crystal, symmetry, method, N(E) within ~0.2 eV of EF [states/eV per atom]
trigonal MoNbSe2Te2, "P3m1, no. 156", LDA, 0.581